First-principles data

Ba2HfO4 in I4/mmm, #139, -3% uniaxial strain along [001] by PET-OMat-S (machine-learned potential) → lowest ω_opt(Γ) (< 0 if imaginary) 85.43 cm-1
cubic SrNbO3, -1.5% uniaxial strain along [110], other dimensions held by GGA-PBE → lowest ω_opt(Γ) (< 0 if imaginary) 85.32 cm-1
HfAl in P-6m2 by GGA-PBEsol → lowest ω_opt(Γ) (< 0 if imaginary) 146.5 cm-1
PtCuCo in F-43m by PET-OMat-S (machine-learned potential) → lowest ω_opt(Γ) (< 0 if imaginary) 133.8 cm-1
Zn2HgSeTe2 in I-4m2, #119 by GGA-PBEsol → lowest ω_opt(Γ) (< 0 if imaginary) 27.06 cm-1
RbPb2PBr2 in P-6m2, -2% biaxial strain in the (0001) plane by PET-MAD-S 1.6 (machine-learned potential) → lowest ω_opt(Γ) (< 0 if imaginary) 36.56 cm-1
CV2 in P-3m1, #164, +2.25% biaxial strain in the (0001) plane by GGA-PBEsol → lowest ω_opt(Γ) (< 0 if imaginary) 213.6 cm-1
CdMn4P4S in I4/mmm, #139 by MACE-MPA-0 (machine-learned potential) → lowest ω_opt(Γ) (< 0 if imaginary) -99.56 cm-1
Ir4CdAlB4 in C2/m, #12 by PET-MAD-S 1.6 (machine-learned potential) → lowest ω_opt(Γ) (< 0 if imaginary) 88.23 cm-1
Pd5AlI2, ultrathin sheet, +0.75% uniaxial strain in its plane, at right angles to a shortest lattice vector by MACE-MPA-0 (machine-learned potential) → lowest ω_opt(Γ) (< 0 if imaginary) 55.59 cm-1
RbTi2CP in P4mm, #99 by PET-OMAD-S (machine-learned potential) → lowest ω_opt(Γ) (< 0 if imaginary) 63.95 cm-1
zinc monoxide, +1% uniaxial strain along [1-100] by LDA → lowest ω_opt(Γ) (< 0 if imaginary) 89.98 cm-1
BaSr2O3 in P-3m1, -3% uniaxial strain along [0001], other dimensions held by GGA-PBEsol → lowest ω_opt(Γ) (< 0 if imaginary) 72.80 cm-1
In3PSb2 in Imm2, #44 by LDA → lowest ω_opt(Γ) (< 0 if imaginary) 41.27 cm-1
La2TiN2S2 in P-6m2, #187 by PET-MAD-S 1.6 (machine-learned potential) → lowest ω_opt(Γ) (< 0 if imaginary) 41.16 cm-1
Al2PAs in R3m, #160 by PET-MAD-S 1.6 (machine-learned potential) → lowest ω_opt(Γ) (< 0 if imaginary) 90.70 cm-1
ScIn2GaO6 in R3, #146, -3.6% biaxial strain in the (0001) plane, other dimensions held by GGA-PBE → lowest ω_opt(Γ) (< 0 if imaginary) 137.4 cm-1
InAlO3 in R-3c by SevenNet-l3i5 (machine-learned potential) → lowest ω_opt(Γ) (< 0 if imaginary) -151.1 cm-1
Ti4CN3 in Pm-3m, #221 by GFN1-xTB (tight binding) → lowest ω_opt(Γ) (< 0 if imaginary) 210.2 cm-1
GaInN2 in P-4m2, #115, at 1.5 GPa by GGA-PBEsol → lowest ω_opt(Γ) (< 0 if imaginary) 145.4 cm-1
SrAu5 in P6/mmm, #191 by LDA → lowest ω_opt(Γ) (< 0 if imaginary) 43.76 cm-1
cadmium diiodide, ultrathin sheet by WC → lowest ω_opt(Γ) (< 0 if imaginary) 56.41 cm-1
TiMo in Cmmm, +2.4% shear strain between [100] and [010] by GGA-PBEsol → lowest ω_opt(Γ) (< 0 if imaginary) 175.0 cm-1
iron distannide in P4/mmm, #123 by GGA-PBE → lowest ω_opt(Γ) (< 0 if imaginary) 70.96 cm-1
SiGe in P21/m, #11, +1.2% biaxial strain in the (001) plane by CHGNet 0.3.0 (machine-learned potential) → lowest ω_opt(Γ) (< 0 if imaginary) 46.96 cm-1
SrPbZrTiO6 in Pmm2, #25 by GGA-PBEsol → lowest ω_opt(Γ) (< 0 if imaginary) 30.74 cm-1
rutile tin(IV) oxide, -2% biaxial strain in the (001) plane by GGA-PBE → lowest ω_opt(Γ) (< 0 if imaginary) 92.60 cm-1
TiAgCoAl in Pmmm by PET-OMat-S (machine-learned potential) → lowest ω_opt(Γ) (< 0 if imaginary) 82.47 cm-1
GaAlAsSb in Pmm2, -1% biaxial strain in the (001) plane by LDA → lowest ω_opt(Γ) (< 0 if imaginary) 63.74 cm-1
TiAgAl2 in P4/mmm, #123, at 6 GPa by GGA-PBE → lowest ω_opt(Γ) (< 0 if imaginary) 158.0 cm-1
GaY5N6 in Amm2, #38 by PET-MAD-S 1.6 (machine-learned potential) → lowest ω_opt(Γ) (< 0 if imaginary) -242.2 cm-1
Hg2PCl in P3m1, #156 by GGA-PBEsol → lowest ω_opt(Γ) (< 0 if imaginary) 15.27 cm-1